{"formula": "CaAg₂GeS₄", "sg": "P-42m", "case": "temperature: 600, carriers: electrons, doping: 19", "xc": "r²SCAN's bands with HSE06's correction to the gap (with spin-orbit coupling)", "theoretical band gap including spin-orbit coupling [eV]": 1.89}
{"formula": "hexagonal Li2O2", "sg": "P63/mmc", "xc": "HSEsol", "enthalpy of formation [eV/atom]": -1.48, "observed": "formation enthalpy = -151.9 kcal/mol (298 K)"}
{"formula": "Ag₂CdSiTeSe₃", "sg": "Cm", "xc": "HSE06 with independent particles, at long wavelengths", "long-wavelength birefringence in the independent-particle approximation with HSE06 bands": 0.083, "n(0) (HSE06, IPA)": 2.60}
{"formula": "Ti₅NbC₃", "sg": "C2/m", "case": "wavelength: 633, thickness: 10", "xc": "r²SCAN", "spectrally averaged (400–700 nm) volume-normalised absorption of a small nanosphere in water [μm² per μm³]": 18.3, "spectrally averaged (700–1350 nm) volume-normalised absorption of a small nanosphere in water [μm² per μm³]": 5.2, "average interband ε_2 from 800 to 2500 nm": 38.7}
{"formula": "BeZnSn₂As₄", "sg": "I-4", "xc": "Boltzmann equation in r²SCAN", "relative coherence contribution to the lattice thermal conductivity at room temperature (BTE, r2SCAN) [%]": 0.26, "r2SCAN Boltzmann-transport lattice thermal conductivity anisotropy (highest/lowest direction) at room temperature": 1.16, "minimum over directions of the lattice thermal conductivity κ_l at room temperature from r2SCAN Boltzmann transport [W/(m K)]": 16.66, "average phonon linewidth-to-frequency ratio at room temperature from the Boltzmann transport equation with r2SCAN [%]": 0.44, "average lattice thermal conductivity at room temperature from the Boltzmann transport equation with r2SCAN [W/(m K)]": 18.40}
{"formula": "Sc₄ZnGa₃", "sg": "Amm2", "xc": "r²SCAN", "enthalpy of formation [eV/atom]": -0.59}
{"formula": "thortveitite-type In₂Ge₂O₇", "xc": "BSE on r²SCAN", "O K-edge linear dichroism [Mb]": 1.27, "BSE core-exciton binding energy of the first O K-edge peak [eV]": -1.5}
{"formula": "Ag₂W₂O₇", "sg": "P-1", "case": "temperature: 300", "xc": "Boltzmann equation in PET-MAD, on a structure that the potential relaxed and DFT didn't", "mean phonon thermal conductivity κ_ph at room temperature from the Peierls-Boltzmann equation with a learned interatomic potential [W/(m K)]": 1.01, "MLIP-BTE lattice thermal conductivity κ_L in the best-conducting direction at room temperature [W/(m K)]": 1.29, "lattice thermal conductivity along the least conductive direction at room temperature (BTE, machine-learned potential) [W/(m K)]": 0.75, "ratio of largest to smallest principal lattice thermal conductivity at room temperature from the phonon Boltzmann equation with a machine-learnt potential": 1.71, "average lattice thermal conductivity without isotope scattering at room temperature from the Boltzmann transport equation with a machine-learned interatomic potential [W/(m K)]": 1.01, "average phonon linewidth-to-frequency ratio at room temperature from the Boltzmann transport equation with a machine-learned interatomic potential [%]": 5.10}